Computed values

## amorphous InGaZnO4 (cooled at 270 K/ps), O atom (bonded to 2 In and 1 Zn; 3.75 Å from the defect) at interstitial H (charge -1; as a hydroxyl; nearest metals In at 2.6 Å, In at 2.7 Å, Ga at 2.8 Å, In at 2.8 Å and In at 3.0 Å)
r2SCAN results
remark: not checked against measurements; a learned potential made the glass; metals trap two of the electrons, and in HSE06 such forms are almost never as stable as charge +1; includes a lasting rearrangement of the glass; without the cell's charged background, about 0.2 eV higher per unit of positive charge; with the core hole its sign may differ
initial-state chemical shift of the O 1s binding energy from its mean in the defect-free film: -0.98 eV
O 1s BE shift (initial state only, same atom, defective minus pristine): -0.31 eV